crystal & symmetry & case & method & remark & V/N [Å^3/atom] \\
\hline
rhombohedral ordered Sr1.5Ca2.5NiS6 & R32, #155 & -2.4% biaxial strain parallel to (11-20) & DFT (PBEsol) & - & 20.6 \\
monoclinic MgNi2O3 & C2/m, #12 & - & DFT (PBEsol) & doubtful: the cell isn't fully relaxed & 9.0 \\
triclinic CH2As4 & P1, #1 & - & PET-OMat-S+D3(BJ) (machine-learned potential) & doubtful: it relaxed to a cell whose proportions differ from the given one's by over 8% & 18.0 \\
orthorhombic RhSSb & Pmn21, #31 & - & DFT (r2SCAN) & - & 19.3 \\